DFT results

Q: What does HISS give for interstitial O near the interface of amorphous HfO2 on amorphous In3GaZn2O8 (5.9 Å into the amorphous HfO2 from interface 1, bonded to 2 Hf + 1 O at charge +2, bonded to 3 Hf at charge -2) (remark: one site in one model; a metastable level in HSE06; includes a wider rearrangement of the stack; the defect moves or rebonds away from this site; not converged with the cell's size; the same calculation in HSE06 missed its lab check)?
A: The transition level above valence band of amorphous In3GaZn2O8 (-1/-2) is 1.59 eV.

Q: What does CCSD(T)//ωB97X-D3(BJ) give for gaseous IrI (name: iridium monoiodide) (remark: not checked against measurements)?
A: The vertical ionization energy is 8.41 eV.

Q: What does r2SCAN+rVV10 give for wurtzite Al₀.₇₅Sc₀.₂₅N:Hf with 6.25% cation-site substitution and 2.08% of cation sites vacant for charge compensation ((0001) film, εxx = εyy = -3%, single SQS cell (Al₃₂Sc₁₂Hf₃N₄₈), single ferroelectric domain) (remark: not checked against measurements)?
A: The elastic constant C11 is 329 GPa, the elastic constant C12 is 178 GPa, the elastic constant C13 is 134 GPa, the elastic constant C33 is 270 GPa and the elastic constant C44 is 84 GPa.

Task: estimate the harmonic transition-state theory on RPBE//rev-vdW-DF2 result for the decomposition of Mo(N(CH₃)₂)4* to Mo(N(CH₃)₂)3* and N(CH₃)₂* on the silicon-terminated (110) surface of Mo₃Si (remark: no saddle was found on the path).
Answer: log10 of the backward rate constant in s⁻¹ (300 °C, per site at unit coverages) -0.4 and log10 of the reaction probability per collision from the gas (300 °C) -9.0